cubic Tl₂SnBr₆ [Fm3̄m] | PBEsol | GH: 10.88 GPa | isotropic Young's modulus in the Voigt–Reuss–Hill (VRH) scheme: 28.00 GPa | elastic stiffness constant C11: 31.45 GPa | elastic stiffness constant C12: 17.07 GPa | elastic stiffness constant C44: 14.36 GPa